alpha-Al₂O₃, Mo_{Al}, net spin 1 μB at charge +2 and 2 μB at charge +1 / DD-r2SCAN (remark: such values missed their lab check) / free-to-bound emission linewidth at 0 K (electron capture in charge state +2) 0.79 eV / emission FWHM at 0 K for hole capture in charge state +1 0.73 eV